DD-RSH-CAM gives ordered Cs2Rb2Zn0.5Hg0.5Bi2 in C2/m (at 0.5 GPa) a computed min. direct gap of 1.430 eV.